Computed values

Crystal	Space group	Functional	V/N [Å^3/atom]
triclinic La$_{2}$YMgSiN$_{5}$	P$\bar{1}$	r2SCAN+rVV10	13.8
orthorhombic LuCuO$_{3}$	Pnma	r2SCAN+U+rVV10	10.7
tetragonal Ni$_{4}$P$_{3}$	P4/mmm	r²SCAN	13.8
monoclinic Bi$_{2}$SF$_{4}$	Cm	r2SCAN+D4	17.3